Compound; Case; Method; Remark; ⁶⁷Zn NMR quadrupolar coupling parameter C_Q [MHz]
amorphous InGaZnO4 generated with a cooling rate of 3 K/ps; "Zn atom (bonded to 3 O; to 4 O without the defect; 1.73 Å from the defect) at an O vacancy (charge 0; the missing O was bonded to 1 In, 1 Ga and 2 Zn; nearest metals Ga at 1.7 Å, Zn at 1.7 Å, In at 2.6 Å, Zn at 2.8 Å and Ga at 3.7 Å)"; LAK on r2SCAN geometries; "such values missed their lab check; a learned potential made the glass"; 17.7